DFT results

| Crystal | System | Theory | Remark | Result |
|---|---|---|---|---|
| gaseous MoSF⁻ | quintet, anion of: fluorosulfidomolybdenum | PBE0-D3(BJ)//ωB97X-D3(BJ) | the singlet is spin-contaminated, so the true gap may differ much; a ground state's spin is unsure | E(singlet) − E(quintet) 0.66 eV |
| gaseous RuF5⁻ | quintet, anion of: ruthenium pentafluoride | B2GP-PLYP-D3(BJ)//ωB97X-D3(BJ) | the singlet is spin-contaminated, so the true gap may differ much; a ground state's spin is unsure | E(singlet) − E(quintet) 0.58 eV |
| gaseous RhS⁺ | quintet, cation of: rhodium monosulfide | B2GP-PLYP-D3(BJ)//ωB97X-D3(BJ) | the singlet is spin-contaminated, so the true gap may differ much | E(singlet) − E(quintet) 0.49 eV |
| gaseous MoSCl⁻ | quintet, anion of: chlorosulfidomolybdenum | ωB97M-V//ωB97X-D3(BJ) | the singlet is spin-contaminated, so the true gap may differ much | E(singlet) − E(quintet) 0.59 eV |
| gaseous MoCl2(CO) | name: carbonyldichloromolybdenum | B2GP-PLYP-D3(BJ)//ωB97X-D3(BJ) | the singlet is spin-contaminated, so the true gap may differ much; a ground state's spin is unsure | E(singlet) − E(quintet) 0.15 eV |
| gaseous NiO2 | name: nickel dioxide | r²SCAN-D4//ωB97X-D3(BJ) | the singlet is spin-contaminated, so the true gap may differ much; a ground state's spin is unsure | E(singlet) − E(quintet) -0.29 eV |
| gaseous WCp⁺ | quintet, cation of: (cyclopentadienyl)tungsten | ωB97M-V//ωB97X-D3(BJ) | the singlet is spin-contaminated, so the true gap may differ much; a ground state's spin is unsure; the ion may have a lower form | E(singlet) − E(quintet) 0.17 eV |
| gaseous RuCp⁻ | quintet, anion of: (cyclopentadienyl)ruthenium | B2GP-PLYP-D3(BJ)//ωB97X-D3(BJ) | the singlet is spin-contaminated, so the true gap may differ much; a ground state's spin is unsure | E(singlet) − E(quintet) 0.15 eV |
| gaseous RuF3(NH2) | name: amidotrifluororuthenium | ωB97M-V//ωB97X-D3(BJ) | a ground state's spin is unsure | E(singlet) − E(quintet) -0.01 eV; ΔE<sub>elec</sub>(triplet − quintet) 0.10 eV |
| gaseous MoMe3⁻ | quintet, anion of: trimethylmolybdenum | r²SCAN-D4//ωB97X-D3(BJ) | the singlet is spin-contaminated, so the true gap may differ much; a ground state's spin is unsure | E(singlet) − E(quintet) 0.47 eV |
| gaseous Ru(dmae)⁻ | quintet, anion of: (2-dimethylaminoethoxo)ruthenium | PBE0-D3(BJ)//ωB97X-D3(BJ) | the singlet is spin-contaminated, so the true gap may differ much | E(singlet) − E(quintet) 0.41 eV |
| gaseous Mo(dmae)2 | name: bis(2-dimethylaminoethoxo)molybdenum | r²SCAN-D4//ωB97X-D3(BJ) | the singlet is spin-contaminated, so the true gap may differ much; a ground state's spin is unsure | E(singlet) − E(quintet) 0.64 eV |